Relaxed structures from a DFT study of Ir(MeCp)(cod) adsorbed on Ir(111) precovered with 7.4 O per nm²

They can include metastable forms and reference structures, such as a clean host or a free molecule. Learned potentials proposed many of the starting structures, and made any amorphous part.

A slab (C14H19Ir151O12), relaxed in rev-vdW-DF2 with the first 100 atoms held:
196
Lattice="13.643 0 0 -6.8215 11.8152 0 0 0 32.5" pbc="T T F"
Ir 1.364 0.788 6
Ir 4.093 0.788 6
Ir 6.821 0.788 6
Ir 9.55 0.788 6
Ir 12.279 0.788 6
Ir 0 3.151 6
Ir 2.729 3.151 6
Ir 5.457 3.151 6
Ir 8.186 3.151 6
Ir 10.914 3.151 6
Ir -1.364 5.514 6
Ir 1.364 5.514 6
Ir 4.093 5.514 6
Ir 6.822 5.514 6
Ir 9.55 5.514 6
Ir -2.729 7.877 6
Ir 0 7.877 6
Ir 2.729 7.877 6
Ir 5.457 7.877 6
Ir 8.186 7.877 6
Ir -4.093 10.24 6
Ir -1.364 10.24 6
Ir 1.364 10.24 6
Ir 4.093 10.24 6
Ir 6.822 10.24 6
Ir 0 0 8.228
Ir 2.729 0 8.228
Ir 5.457 0 8.228
Ir 8.186 0 8.228
Ir 10.914 0 8.228
Ir -1.364 2.363 8.228
Ir 1.364 2.363 8.228
Ir 4.093 2.363 8.228
Ir 6.822 2.363 8.228
Ir 9.55 2.363 8.228
Ir -2.729 4.726 8.228
Ir 0 4.726 8.228
Ir 2.729 4.726 8.228
Ir 5.457 4.726 8.228
Ir 8.186 4.726 8.228
Ir -4.093 7.089 8.228
Ir -1.364 7.089 8.228
Ir 1.364 7.089 8.228
Ir 4.093 7.089 8.228
Ir 6.821 7.089 8.228
Ir -5.457 9.452 8.228
Ir -2.729 9.452 8.228
Ir 0 9.452 8.228
Ir 2.729 9.452 8.228
Ir 5.457 9.452 8.228
Ir 0 1.575 10.456
Ir 2.729 1.575 10.456
Ir 5.457 1.575 10.456
Ir 8.186 1.575 10.456
Ir 10.914 1.575 10.456
Ir -1.364 3.938 10.456
Ir 1.364 3.938 10.456
Ir 4.093 3.938 10.456
Ir 6.822 3.938 10.456
Ir 9.55 3.938 10.456
Ir -2.729 6.301 10.456
Ir 0 6.301 10.456
Ir 2.729 6.301 10.456
Ir 5.457 6.301 10.456
Ir 8.186 6.301 10.456
Ir -4.093 8.665 10.456
Ir -1.364 8.665 10.456
Ir 1.364 8.665 10.456
Ir 4.093 8.665 10.456
Ir 6.821 8.665 10.456
Ir -5.457 11.027 10.456
Ir -2.729 11.027 10.456
Ir 0 11.027 10.456
Ir 2.729 11.027 10.456
Ir 5.457 11.027 10.456
Ir 1.364 0.788 12.684
Ir 4.093 0.788 12.684
Ir 6.821 0.788 12.684
Ir 9.55 0.788 12.684
Ir 12.279 0.788 12.684
Ir 0 3.151 12.684
Ir 2.729 3.151 12.684
Ir 5.457 3.151 12.684
Ir 8.186 3.151 12.684
Ir 10.914 3.151 12.684
Ir -1.364 5.514 12.684
Ir 1.364 5.514 12.684
Ir 4.093 5.514 12.684
Ir 6.822 5.514 12.684
Ir 9.55 5.514 12.684
Ir -2.729 7.877 12.684
Ir 0 7.877 12.684
Ir 2.729 7.877 12.684
Ir 5.457 7.877 12.684
Ir 8.186 7.877 12.684
Ir -4.093 10.24 12.684
Ir -1.364 10.24 12.684
Ir 1.364 10.24 12.684
Ir 4.093 10.24 12.684
Ir 6.822 10.24 12.684
Ir 5.464 0.004 14.871
Ir 8.185 0.004 14.94
Ir 10.912 0.004 14.863
Ir 13.631 0.003 14.91
Ir 12.277 2.35 14.919
Ir 1.373 2.372 14.919
Ir 4.081 2.36 14.91
Ir 6.826 2.367 14.94
Ir 9.552 2.369 14.872
Ir -2.727 4.727 14.919
Ir -0.01 4.726 14.867
Ir 2.715 4.739 14.929
Ir 5.46 4.716 14.903
Ir 8.19 4.741 14.898
Ir -1.36 7.098 14.923
Ir 1.357 7.094 14.862
Ir 4.081 7.087 14.932
Ir 6.82 7.093 14.861
Ir 9.541 7.083 14.899
Ir 0 9.441 14.916
Ir 5.459 9.435 14.917
Ir -5.447 9.467 14.913
Ir -2.736 9.455 14.925
Ir 2.726 9.473 14.896
Ir -4.079 11.812 14.889
Ir 5.47 1.601 17.12
Ir 10.916 1.572 17.13
Ir -1.445 3.936 17.132
Ir 4.074 3.94 17.096
Ir 9.604 3.986 17.148
Ir -2.703 6.212 17.136
Ir -0.009 6.303 17.133
Ir 5.434 6.295 17.105
Ir 1.36 8.668 17.126
Ir 6.826 8.677 17.101
Ir -5.458 11.016 17.093
Ir 0.03 11.011 17.115
Ir 5.475 11.011 17.097
Ir -0.094 1.507 17.168
Ir 8.116 1.532 17.209
Ir 2.736 1.621 17.169
Ir 1.384 3.929 17.186
Ir 6.761 3.916 17.167
Ir 2.763 6.282 17.178
Ir 8.203 6.301 17.197
Ir -1.268 8.616 17.173
Ir 4.185 8.62 17.185
Ir -4.122 8.733 17.183
Ir -2.741 11 17.2
Ir 2.691 11.012 17.195
O 1.335 0.718 18.439
O -0.087 3.158 18.416
O 8.245 3.189 18.412
O 6.751 5.515 18.441
O -2.718 7.795 18.393
O 2.706 7.906 18.435
O 4.157 10.248 18.434
O 4.153 0.834 18.454
O 9.583 0.823 18.454
O 1.324 5.543 18.454
O 8.123 7.94 18.474
O -1.279 10.241 18.459
H 3.585 4.192 19.432
H 4.348 6.422 19.635
H 1.469 1.928 20.192
H 4.923 2.348 20.232
C 4.233 4.391 20.326
C 4.628 5.845 20.53
H 3.663 0.2 20.574
H 5.721 5.933 20.604
C 4.998 3.282 20.8
H 7.105 3.723 20.944
C 1.677 2.103 21.244
H 2.943 6.857 21.432
C 3.321 0.102 21.613
C 6.268 3.435 21.609
C 3.921 6.458 21.747
H -4.147 11.025 21.659
H 0.298 3.813 21.75
H 6.525 2.444 22.015
Ir 3.229 3.522 22.012
C 2.554 1.302 22.056
C 1.045 3.092 22.074
H 4.499 7.319 22.135
H -2.63 11.738 22.26
H 6.424 5.444 22.463
C 6.102 4.438 22.768
C 3.684 5.438 22.834
C 4.665 4.494 23.284
C 2.523 1.852 23.374
C 1.609 2.965 23.389
H 6.765 4.147 23.597
H 2.915 5.725 23.562
H 3.099 1.487 24.222
H 1.351 3.565 24.259
H 4.535 4.123 24.308

A slab (C14H19Ir151O12), relaxed in rev-vdW-DF2 with the first 100 atoms held:
196
Lattice="13.643 0 0 -6.8215 11.8152 0 0 0 32.5" pbc="T T F"
Ir 1.364 0.788 6
Ir 4.093 0.788 6
Ir 6.821 0.788 6
Ir 9.55 0.788 6
Ir 12.279 0.788 6
Ir 0 3.151 6
Ir 2.729 3.151 6
Ir 5.457 3.151 6
Ir 8.186 3.151 6
Ir 10.914 3.151 6
Ir -1.364 5.514 6
Ir 1.364 5.514 6
Ir 4.093 5.514 6
Ir 6.822 5.514 6
Ir 9.55 5.514 6
Ir -2.729 7.877 6
Ir 0 7.877 6
Ir 2.729 7.877 6
Ir 5.457 7.877 6
Ir 8.186 7.877 6
Ir -4.093 10.24 6
Ir -1.364 10.24 6
Ir 1.364 10.24 6
Ir 4.093 10.24 6
Ir 6.822 10.24 6
Ir 0 0 8.228
Ir 2.729 0 8.228
Ir 5.457 0 8.228
Ir 8.186 0 8.228
Ir 10.914 0 8.228
Ir -1.364 2.363 8.228
Ir 1.364 2.363 8.228
Ir 4.093 2.363 8.228
Ir 6.822 2.363 8.228
Ir 9.55 2.363 8.228
Ir -2.729 4.726 8.228
Ir 0 4.726 8.228
Ir 2.729 4.726 8.228
Ir 5.457 4.726 8.228
Ir 8.186 4.726 8.228
Ir -4.093 7.089 8.228
Ir -1.364 7.089 8.228
Ir 1.364 7.089 8.228
Ir 4.093 7.089 8.228
Ir 6.821 7.089 8.228
Ir -5.457 9.452 8.228
Ir -2.729 9.452 8.228
Ir 0 9.452 8.228
Ir 2.729 9.452 8.228
Ir 5.457 9.452 8.228
Ir 0 1.575 10.456
Ir 2.729 1.575 10.456
Ir 5.457 1.575 10.456
Ir 8.186 1.575 10.456
Ir 10.914 1.575 10.456
Ir -1.364 3.938 10.456
Ir 1.364 3.938 10.456
Ir 4.093 3.938 10.456
Ir 6.822 3.938 10.456
Ir 9.55 3.938 10.456
Ir -2.729 6.301 10.456
Ir 0 6.301 10.456
Ir 2.729 6.301 10.456
Ir 5.457 6.301 10.456
Ir 8.186 6.301 10.456
Ir -4.093 8.665 10.456
Ir -1.364 8.665 10.456
Ir 1.364 8.665 10.456
Ir 4.093 8.665 10.456
Ir 6.821 8.665 10.456
Ir -5.457 11.027 10.456
Ir -2.729 11.027 10.456
Ir 0 11.027 10.456
Ir 2.729 11.027 10.456
Ir 5.457 11.027 10.456
Ir 1.364 0.788 12.684
Ir 4.093 0.788 12.684
Ir 6.821 0.788 12.684
Ir 9.55 0.788 12.684
Ir 12.279 0.788 12.684
Ir 0 3.151 12.684
Ir 2.729 3.151 12.684
Ir 5.457 3.151 12.684
Ir 8.186 3.151 12.684
Ir 10.914 3.151 12.684
Ir -1.364 5.514 12.684
Ir 1.364 5.514 12.684
Ir 4.093 5.514 12.684
Ir 6.822 5.514 12.684
Ir 9.55 5.514 12.684
Ir -2.729 7.877 12.684
Ir 0 7.877 12.684
Ir 2.729 7.877 12.684
Ir 5.457 7.877 12.684
Ir 8.186 7.877 12.684
Ir -4.093 10.24 12.684
Ir -1.364 10.24 12.684
Ir 1.364 10.24 12.684
Ir 4.093 10.24 12.684
Ir 6.822 10.24 12.684
Ir 5.464 0.002 14.872
Ir 8.185 0.003 14.939
Ir 10.912 0.004 14.861
Ir 13.632 0.003 14.912
Ir 1.373 2.371 14.919
Ir 4.083 2.356 14.901
Ir 6.827 2.367 14.945
Ir 9.552 2.369 14.872
Ir 12.276 2.35 14.919
Ir -2.727 4.727 14.918
Ir -0.01 4.727 14.868
Ir 2.714 4.739 14.924
Ir 5.461 4.717 14.895
Ir 8.19 4.74 14.901
Ir -1.362 7.098 14.922
Ir 1.357 7.093 14.864
Ir 4.081 7.087 14.934
Ir 6.819 7.09 14.862
Ir 9.539 7.081 14.901
Ir 0 9.44 14.917
Ir 5.459 9.434 14.916
Ir -5.446 9.467 14.913
Ir -2.737 9.454 14.926
Ir 2.726 9.473 14.896
Ir -4.08 11.812 14.893
Ir 5.464 1.596 17.122
Ir 10.917 1.571 17.13
Ir -1.445 3.937 17.131
Ir 4.078 3.933 17.065
Ir 9.606 3.986 17.149
Ir -2.705 6.214 17.136
Ir -0.009 6.302 17.132
Ir 5.431 6.289 17.113
Ir 1.363 8.665 17.126
Ir 6.825 8.675 17.094
Ir -5.457 11.019 17.1
Ir 0.03 11.01 17.117
Ir 5.478 11.013 17.091
Ir -0.093 1.512 17.17
Ir 8.116 1.528 17.209
Ir 2.743 1.626 17.176
Ir 1.391 3.93 17.19
Ir 6.75 3.922 17.172
Ir 2.772 6.269 17.198
Ir 8.192 6.292 17.199
Ir -1.269 8.614 17.173
Ir 4.181 8.616 17.176
Ir -4.12 8.731 17.181
Ir -2.741 11.002 17.206
Ir 2.688 11.016 17.19
O 1.341 0.746 18.434
O -0.086 3.16 18.413
O 8.243 3.19 18.401
O -2.719 7.795 18.396
O 2.71 7.902 18.439
O 4.151 10.247 18.43
O 4.155 0.832 18.46
O 9.585 0.82 18.46
O 1.318 5.544 18.455
O 6.728 5.52 18.464
O 8.123 7.928 18.473
O -1.276 10.238 18.46
H -5.693 9.867 19.724
H 5.364 8.116 19.793
H 5.828 10.954 20.032
H -3.674 10.871 20.374
C -5.779 10.524 20.599
H 3.512 10.069 20.738
C 6.596 11.144 20.792
C 5.496 8.03 20.871
H -0.124 1.47 21.012
H 7.258 6.64 21.037
C -4.466 11.096 21.106
H 2.293 0.378 21.15
H 2.552 8.733 21.38
C 6.488 7.228 21.53
C 13.202 0.587 21.6
C 3.391 9.411 21.609
H 12.118 0.698 21.765
C 4.627 8.617 21.867
Ir 6.75 9.4 22.051
H -3.476 9.588 22.305
H 3.116 10.017 22.483
C -4.081 10.492 22.471
H 1.288 0.977 22.88
C 6.291 7.387 22.942
C 0.283 0.536 22.96
H -3.44 11.194 23.04
C 5.145 8.221 23.144
C -5.286 10.095 23.297
C 7.215 10.93 23.506
H -0.265 1.155 23.686
H 6.894 6.934 23.725
H 4.734 8.52 24.106
H -5.075 9.352 24.076
H 6.636 10.74 24.416

A slab (C14H19Ir151O12), relaxed in rev-vdW-DF2 with the first 100 atoms held:
196
Lattice="13.643 0 0 -6.8215 11.8152 0 0 0 32.5" pbc="T T F"
Ir 1.364 0.788 6
Ir 4.093 0.788 6
Ir 6.821 0.788 6
Ir 9.55 0.788 6
Ir 12.279 0.788 6
Ir 0 3.151 6
Ir 2.729 3.151 6
Ir 5.457 3.151 6
Ir 8.186 3.151 6
Ir 10.914 3.151 6
Ir -1.364 5.514 6
Ir 1.364 5.514 6
Ir 4.093 5.514 6
Ir 6.822 5.514 6
Ir 9.55 5.514 6
Ir -2.729 7.877 6
Ir 0 7.877 6
Ir 2.729 7.877 6
Ir 5.457 7.877 6
Ir 8.186 7.877 6
Ir -4.093 10.24 6
Ir -1.364 10.24 6
Ir 1.364 10.24 6
Ir 4.093 10.24 6
Ir 6.822 10.24 6
Ir 0 0 8.228
Ir 2.729 0 8.228
Ir 5.457 0 8.228
Ir 8.186 0 8.228
Ir 10.914 0 8.228
Ir -1.364 2.363 8.228
Ir 1.364 2.363 8.228
Ir 4.093 2.363 8.228
Ir 6.822 2.363 8.228
Ir 9.55 2.363 8.228
Ir -2.729 4.726 8.228
Ir 0 4.726 8.228
Ir 2.729 4.726 8.228
Ir 5.457 4.726 8.228
Ir 8.186 4.726 8.228
Ir -4.093 7.089 8.228
Ir -1.364 7.089 8.228
Ir 1.364 7.089 8.228
Ir 4.093 7.089 8.228
Ir 6.821 7.089 8.228
Ir -5.457 9.452 8.228
Ir -2.729 9.452 8.228
Ir 0 9.452 8.228
Ir 2.729 9.452 8.228
Ir 5.457 9.452 8.228
Ir 0 1.575 10.456
Ir 2.729 1.575 10.456
Ir 5.457 1.575 10.456
Ir 8.186 1.575 10.456
Ir 10.914 1.575 10.456
Ir -1.364 3.938 10.456
Ir 1.364 3.938 10.456
Ir 4.093 3.938 10.456
Ir 6.822 3.938 10.456
Ir 9.55 3.938 10.456
Ir -2.729 6.301 10.456
Ir 0 6.301 10.456
Ir 2.729 6.301 10.456
Ir 5.457 6.301 10.456
Ir 8.186 6.301 10.456
Ir -4.093 8.665 10.456
Ir -1.364 8.665 10.456
Ir 1.364 8.665 10.456
Ir 4.093 8.665 10.456
Ir 6.821 8.665 10.456
Ir -5.457 11.027 10.456
Ir -2.729 11.027 10.456
Ir 0 11.027 10.456
Ir 2.729 11.027 10.456
Ir 5.457 11.027 10.456
Ir 1.364 0.788 12.684
Ir 4.093 0.788 12.684
Ir 6.821 0.788 12.684
Ir 9.55 0.788 12.684
Ir 12.279 0.788 12.684
Ir 0 3.151 12.684
Ir 2.729 3.151 12.684
Ir 5.457 3.151 12.684
Ir 8.186 3.151 12.684
Ir 10.914 3.151 12.684
Ir -1.364 5.514 12.684
Ir 1.364 5.514 12.684
Ir 4.093 5.514 12.684
Ir 6.822 5.514 12.684
Ir 9.55 5.514 12.684
Ir -2.729 7.877 12.684
Ir 0 7.877 12.684
Ir 2.729 7.877 12.684
Ir 5.457 7.877 12.684
Ir 8.186 7.877 12.684
Ir -4.093 10.24 12.684
Ir -1.364 10.24 12.684
Ir 1.364 10.24 12.684
Ir 4.093 10.24 12.684
Ir 6.822 10.24 12.684
Ir 2.744 0 14.894
Ir 5.46 0.007 14.871
Ir 10.913 0.001 14.861
Ir 13.636 0.003 14.915
Ir 12.276 2.348 14.915
Ir 1.376 2.369 14.921
Ir 4.084 2.374 14.923
Ir 6.823 2.366 14.917
Ir 9.546 2.368 14.877
Ir -2.72 4.728 14.921
Ir -0.006 4.727 14.861
Ir 2.713 4.735 14.925
Ir 5.453 4.719 14.869
Ir 8.187 4.739 14.901
Ir -1.355 7.1 14.916
Ir 1.374 7.087 14.895
Ir 6.802 7.08 14.892
Ir 9.538 7.082 14.896
Ir 0 9.437 14.916
Ir 5.46 9.437 14.922
Ir -5.448 9.467 14.917
Ir -2.738 9.455 14.92
Ir 2.73 9.471 14.899
Ir 1.362 11.8 14.918
Ir 4.087 7.092 14.951
Ir 5.506 1.642 17.126
Ir 8.127 1.581 17.12
Ir 10.892 1.588 17.114
Ir -1.426 3.938 17.11
Ir 4.091 3.914 17.119
Ir 6.871 3.868 17.117
Ir 9.578 3.97 17.092
Ir -2.693 6.228 17.125
Ir -0.033 6.303 17.124
Ir 1.356 8.692 17.124
Ir 6.823 8.672 17.104
Ir -5.461 11.023 17.102
Ir 0.023 11.014 17.108
Ir 5.47 11.028 17.101
Ir -0.105 1.511 17.18
Ir 2.751 1.638 17.178
Ir 1.356 3.898 17.198
Ir 2.714 6.299 17.235
Ir 5.456 6.316 17.209
Ir 8.224 6.281 17.16
Ir -1.282 8.624 17.164
Ir -4.12 8.736 17.185
Ir 4.179 8.68 17.197
Ir -2.736 11.005 17.203
Ir 2.675 11.05 17.204
O 1.35 0.734 18.433
O 4.182 0.845 18.442
O -0.102 3.142 18.435
O 6.85 5.413 18.43
O -2.721 7.803 18.407
O 2.694 7.972 18.441
O 9.51 0.891 18.458
O 4.128 5.4 18.481
O 1.254 5.525 18.452
O 8.132 7.916 18.463
O -1.277 10.243 18.464
O 4.159 10.302 18.459
H 9.182 3.565 19.203
H 11.321 2.648 19.577
H 6.006 3.138 19.624
H 8.608 5.752 20.095
C 9.666 3.869 20.186
H 6.962 0.57 20.291
C 10.993 3.19 20.476
C 6.148 3.253 20.696
H -1.868 3.94 20.667
C 9.285 5.144 20.703
H 5.883 5.458 20.981
H -2.658 6.405 21.137
H 5.448 0.306 21.168
H 10.576 1.202 21.207
C 6.465 0.723 21.261
C 6.064 4.48 21.421
C 6.405 2.172 21.611
C 10.86 2.181 21.626
Ir 8.164 3.584 21.68
C 10.143 5.928 21.674
H 7.006 0.146 22.024
H 11.834 2.038 22.132
H 9.528 6.751 22.069
C 9.796 2.589 22.619
H -2.006 4.637 22.619
C 6.306 4.195 22.798
C 10.643 5.052 22.84
C 6.541 2.774 22.913
H 9.426 1.768 23.246
C 9.677 3.913 23.162
H 6.313 4.915 23.611
H -2.876 5.676 23.738
H 6.73 2.236 23.841
H 9.196 3.986 24.144

A slab (C14H19Ir151O12), relaxed in rev-vdW-DF2 with the first 100 atoms held:
196
Lattice="13.643 0 0 -6.8215 11.8152 0 0 0 32.5" pbc="T T F"
Ir 1.364 0.788 6
Ir 4.093 0.788 6
Ir 6.821 0.788 6
Ir 9.55 0.788 6
Ir 12.279 0.788 6
Ir 0 3.151 6
Ir 2.729 3.151 6
Ir 5.457 3.151 6
Ir 8.186 3.151 6
Ir 10.914 3.151 6
Ir -1.364 5.514 6
Ir 1.364 5.514 6
Ir 4.093 5.514 6
Ir 6.822 5.514 6
Ir 9.55 5.514 6
Ir -2.729 7.877 6
Ir 0 7.877 6
Ir 2.729 7.877 6
Ir 5.457 7.877 6
Ir 8.186 7.877 6
Ir -4.093 10.24 6
Ir -1.364 10.24 6
Ir 1.364 10.24 6
Ir 4.093 10.24 6
Ir 6.822 10.24 6
Ir 0 0 8.228
Ir 2.729 0 8.228
Ir 5.457 0 8.228
Ir 8.186 0 8.228
Ir 10.914 0 8.228
Ir -1.364 2.363 8.228
Ir 1.364 2.363 8.228
Ir 4.093 2.363 8.228
Ir 6.822 2.363 8.228
Ir 9.55 2.363 8.228
Ir -2.729 4.726 8.228
Ir 0 4.726 8.228
Ir 2.729 4.726 8.228
Ir 5.457 4.726 8.228
Ir 8.186 4.726 8.228
Ir -4.093 7.089 8.228
Ir -1.364 7.089 8.228
Ir 1.364 7.089 8.228
Ir 4.093 7.089 8.228
Ir 6.821 7.089 8.228
Ir -5.457 9.452 8.228
Ir -2.729 9.452 8.228
Ir 0 9.452 8.228
Ir 2.729 9.452 8.228
Ir 5.457 9.452 8.228
Ir 0 1.575 10.456
Ir 2.729 1.575 10.456
Ir 5.457 1.575 10.456
Ir 8.186 1.575 10.456
Ir 10.914 1.575 10.456
Ir -1.364 3.938 10.456
Ir 1.364 3.938 10.456
Ir 4.093 3.938 10.456
Ir 6.822 3.938 10.456
Ir 9.55 3.938 10.456
Ir -2.729 6.301 10.456
Ir 0 6.301 10.456
Ir 2.729 6.301 10.456
Ir 5.457 6.301 10.456
Ir 8.186 6.301 10.456
Ir -4.093 8.665 10.456
Ir -1.364 8.665 10.456
Ir 1.364 8.665 10.456
Ir 4.093 8.665 10.456
Ir 6.821 8.665 10.456
Ir -5.457 11.027 10.456
Ir -2.729 11.027 10.456
Ir 0 11.027 10.456
Ir 2.729 11.027 10.456
Ir 5.457 11.027 10.456
Ir 1.364 0.788 12.684
Ir 4.093 0.788 12.684
Ir 6.821 0.788 12.684
Ir 9.55 0.788 12.684
Ir 12.279 0.788 12.684
Ir 0 3.151 12.684
Ir 2.729 3.151 12.684
Ir 5.457 3.151 12.684
Ir 8.186 3.151 12.684
Ir 10.914 3.151 12.684
Ir -1.364 5.514 12.684
Ir 1.364 5.514 12.684
Ir 4.093 5.514 12.684
Ir 6.822 5.514 12.684
Ir 9.55 5.514 12.684
Ir -2.729 7.877 12.684
Ir 0 7.877 12.684
Ir 2.729 7.877 12.684
Ir 5.457 7.877 12.684
Ir 8.186 7.877 12.684
Ir -4.093 10.24 12.684
Ir -1.364 10.24 12.684
Ir 1.364 10.24 12.684
Ir 4.093 10.24 12.684
Ir 6.822 10.24 12.684
Ir 5.464 0.002 14.871
Ir 8.186 0.004 14.939
Ir 10.913 0.004 14.864
Ir 13.631 0.002 14.912
Ir 12.278 2.349 14.921
Ir 1.373 2.371 14.921
Ir 4.082 2.354 14.9
Ir 6.828 2.367 14.942
Ir 9.553 2.369 14.873
Ir -2.727 4.727 14.918
Ir -0.011 4.726 14.867
Ir 2.714 4.739 14.919
Ir 5.462 4.717 14.894
Ir 8.191 4.741 14.899
Ir -1.362 7.098 14.923
Ir 1.356 7.094 14.863
Ir 4.081 7.088 14.936
Ir 6.819 7.092 14.864
Ir 9.538 7.082 14.903
Ir -0.001 9.441 14.914
Ir 5.46 9.435 14.917
Ir -5.447 9.467 14.916
Ir -2.737 9.454 14.926
Ir 2.727 9.473 14.896
Ir -4.08 11.811 14.892
Ir 5.467 1.597 17.119
Ir 10.917 1.571 17.13
Ir -1.445 3.937 17.132
Ir 4.077 3.935 17.06
Ir 9.607 3.987 17.148
Ir -2.704 6.213 17.137
Ir -0.009 6.302 17.131
Ir 5.432 6.29 17.109
Ir 1.358 8.668 17.124
Ir 6.826 8.677 17.103
Ir -5.458 11.023 17.101
Ir 0.031 11.01 17.115
Ir 5.476 11.01 17.099
Ir -0.088 1.505 17.174
Ir 8.116 1.527 17.207
Ir 2.739 1.621 17.178
Ir 1.395 3.93 17.188
Ir 6.754 3.921 17.163
Ir 2.766 6.269 17.186
Ir 8.195 6.295 17.204
Ir -1.269 8.616 17.171
Ir 4.187 8.621 17.183
Ir -4.122 8.735 17.185
Ir -2.741 11.002 17.208
Ir 2.692 11.012 17.197
O 1.338 0.73 18.449
O -0.082 3.16 18.408
O 8.244 3.189 18.402
O -2.718 7.794 18.393
O 2.704 7.907 18.424
O 4.158 10.246 18.44
O 4.154 0.833 18.46
O 9.584 0.822 18.457
O 1.319 5.543 18.46
O 6.735 5.513 18.462
O 8.123 7.938 18.474
O -1.275 10.239 18.458
H 4.949 3.436 19.635
H 4.433 6.065 19.671
H 5.264 8.47 20.519
H 2.472 2.97 20.608
H 2.237 6.1 20.634
H 6.381 7.101 20.558
C 4.697 3.266 20.683
C 4.34 6.525 20.663
H 7.395 4.036 20.787
C 5.452 7.491 21.004
C 3.387 3.027 21.196
C 3.036 6.557 21.227
H 7.575 2.398 21.44
C 7.125 3.387 21.632
C 5.644 3.265 21.762
H 3.143 8.553 22.031
Ir 4.19 4.943 22.115
H 1.533 7.848 22.052
C 2.595 7.618 22.223
H 7.575 3.79 22.55
C 5.641 7.656 22.525
C 3.496 2.867 22.616
H 6.696 7.892 22.733
H 5.056 8.51 22.9
C 4.88 3.045 22.971
H 2.677 2.661 23.299
C 5.253 6.397 23.292
C 2.791 7.15 23.68
H 6.081 5.892 23.802
C 3.946 6.181 23.837
H 5.3 2.955 23.971
H 1.878 6.634 24.016
H 2.924 8.018 24.354
H 3.889 5.558 24.739
